Computed values

Formula, Case, Functional, Remark, Shortest Ta-N bond distance [Å], Length of the longest tantalum–nitrogen bond [Å], Vertical offset Δz from the highest non-H atom of the pre-adsorption surface [Å]
β-Si3N4(0001) with 6.0 OH and 6.0 NH per nm², "Ta atom (in C10H31N5Ta, which has no bond to the surface; bonded to 5 N) of reacted Ta(NMe2)5 (turned into C10H31N5Ta (with H from the slab, with no bond to the surface)), coverage 0.67 per nm²", r²SCAN+rVV10, "the surface is metastable, as it has a lower form; other products may be lower", 1.94, 2.32, 4.0